Calculated properties

compound, symmetry, system, method, remark, surface formation energy [J m⁻²]
tetragonal SrRuGe3, I4mm, "(1 0 0) slab, thickness t = 11.1 Å", DFT-PBEsol, -, 1.04
TiFe2Si, Fm-3m, "(110) surface, 9.9 Å film", DFT (LDA), doubtful: it includes the strain energy of another functional's geometry, 3.10